First-principles data

- Ta5As3Te4 (R3m, #160): r²SCAN+rVV10 E_form -0.51 eV/atom
- Ba2PdO3 (Immm): HSE06 E_form -2.05 eV/atom
- AgZn2InTe4 (I-42m, #121): HSEsol net spin moment 0.00 μB per atom
- HoAu2 (I4/mmm, #139): PBE E_form -0.89 eV/atom